DFT results

Task: estimate the DFT-r2SCAN result for cubic KTaO$_3$ (#221) (cubic perovskite structure, stretched along [110] with the remaining stresses relaxed to zero) (remark: run without spin, though a magnetic state lies lower at the highest stress; past the first instability in r2SCAN).
Answer: distance between the K-O neighbours that the load stretches most (at 30% tensile strain) 3.668 Å, distance between the K-O neighbours that the load stretches most (at 32.5% tensile strain) 3.739 Å, distance between the K-O neighbours that the load stretches most (at 35% tensile strain) 3.809 Å, distance between the K-O neighbours that the load stretches most (at 37.5% tensile strain) 3.880 Å, distance between the K-O neighbours that the load stretches most (at 40% tensile strain) 3.950 Å and distance between the K-O neighbours that the load stretches most (at 42.5% tensile strain) 4.021 Å